Calculated properties

Compound; Case; Method; d_Cl-Zr [Å]
gaseous zirconium tetrachloride (ZrCl4); "Cl atom (bonded to Zr; one of 4 alike), single molecule in vacuum"; r²SCAN+rVV10; 2.32